| crystal | space group | functional | DOS within ~0.2 eV of EF [states/eV per atom] | average Fermi velocity [10⁵ m/s] |
|---|---|---|---|---|
| SrAlSn | P-6m2 | r²SCAN | 0.361 | 6.715 |
| PtPd2 | P-3m1 | LDA | 1.885 | 3.162 |